HISS run on beta-Si3N4 (space group P63/m), Mn on Si's site, net spin 3 μB at charge 0 and 4 μB at charge -1 finished: mass-weighted displacement ΔQ between the charge states (0/-1) = 1.18 amu^½ Å, largest displacement of an atom between the charge states (0/-1) = 0.12 Å
HISS run on wurtzite GaN, Si incorporated on the N sublattice (Si_N), N↑ − N↓ equivalent to 2 μB at q = +1 and 1 μB at q = 0 (remark: one charge is never the lowest (negative U); the same atoms are lower as another defect) finished: mass-weighted displacement ΔQ between the charge states (+1/0) = 1.60 amu^½ Å, largest displacement of an atom between the charge states (+1/0) = 0.09 Å